Computed values

initially bare MgO(100), with O replaced by 2 F at 0.7 per nm², recoil ejection of F from the surface, kick along the outward normal to the F atom, which has 5 F-Mg bonds to the surface and lies 1.86 Å below the highest atom, 1.41 nm² cell at 0 K, one trajectory after a recoil of 15.3 eV; r²SCAN molecular dynamics; F kinetic energy perpendicular to the surface at 40.03 fs 3.85 eV; F kinetic energy perpendicular to the surface at 48.05 fs 3.26 eV; F kinetic energy perpendicular to the surface at 57.7 fs 2.84 eV